When the reaction Ru(CH2CHCHCH2)* → Ru* + CH2CHCHCH2* on Ru(10-11) is calculated with r2SCAN+rVV10//rev-vdW-DF2 (remark: this method puts whole depositions too far uphill), the ΔE of reaction with adsorbates at infinite separation is -0.19 eV.